diffusion of Cl in bulk bcc Mo was studied in r²SCAN (remark: this method missed its lab check), where its relative energy of substitutional Cl, referenced to the most stable Cl state there equals 0.00 eV and its E(Cl interstitial or interstitialcy) − E(most stable Cl state there) equals 2.98 eV.